Calculated properties

| formula | symmetry | case | functional | remark | result | experiment |
|---|---|---|---|---|---|---|
| Gd8MnAl7O24 | P-1 | - | r2SCAN | - | formation energy per atom -3.49 eV per atom | - |
| LuCoIn4Sn | P4/mmm | - | r2SCAN+rVV10 | - | V/N 21.6 Å3/atom | - |
| LiSn4Se5 | I4/m | - | r2SCAN+rVV10 | - | V/N 25.0 Å3/atom | - |
| Y2RhSi2 | C2/m | no spin | r2SCAN+rVV10 | - | V/N 19.5 Å3/atom | - |
| Gd2CoAl4Ge2 | I4/mmm | - | r2SCAN | - | density ρ 6.24 g/cm^3; decomposition energy (negative if stable) -54 meV atom⁻¹; atomization energy per atom 4.54 eV per atom; DOS at the Fermi level 0.22 per eV per atom | - |
| AgCu3Ga4Te8 | P1 | - | r2SCAN+rVV10 | - | density ρ 5.99 g/cm^3; decomposition energy (negative if stable) 4 meV atom⁻¹; atomization energy per atom 3.29 eV per atom | - |
| tetragonal CaTiO3(112) | I4/mcm | - | r2SCAN+rVV10 | - | γ_surf 1.40 J/m^2 | - |
| LiScTeSe | P3m1 | - | r2SCAN+rVV10 | - | computed bandgap energy 1.30 eV | - |
| Pb3O4 | P4_2/mbc | - | HSE06 | - | computed bandgap energy 2.08 eV | band gap 2.14 eV (red lead) |
| defect chalcopyrite ZnGa2S4 | - | - | r2SCAN | - | hole polaron level above the VBM 0.71 eV; self-trapping energy of the hole polaron 0.099 eV | - |
| ThRu2P2 | Pnma | - | HSE06 | - | hole Fermi surface complexity factor (HSE06) 2.1; m_h* in the lightest direction (HSE06) 0.60 m_0; HSE06-calculated hole mass m_h along the highest-mass direction 1.00 m_0; minimum vertical separation between the two highest valence bands near the VBM (HSE06) 0.12 eV; assured hole Fermi surface complexity factor (HSE06) 2.1; assured DOS mass m_d* for holes from HSE06 1.26 m_0 | - |
| Tl2Ti4(AsO4)(PO4)5 | C2 | - | HSE06 | - | V/N 13.4 Å3/atom | - |
| NaCuHf2Se5(041) | Cmcm | - | r2SCAN+rVV10 | - | γ_surf 0.39 J/m^2 | - |
| Sc3TaN4 | Cmmm | (201) surface | r2SCAN | on (201), next to N and Ta | kinetic barrier to dissociation of surface-bound H2 with the r2SCAN meta-GGA 0.69 eV; r2SCAN H2(g) dissociative chemisorption barrier 0.587 eV; r2SCAN energy of H2 fragments coadsorbed on neighboring sites 0.17 eV; transition-state (TS) energy for H2 splitting at the r2SCAN level 0.59 eV | - |
| WRu2 | Cmcm | - | r2SCAN | - | computed bandgap energy 0.00 eV | - |
| Sb2OSe2(112) | P4/nmm | - | r2SCAN+D4 | perhaps lowered by a distortion | γ_surf 0.24 J/m^2 | - |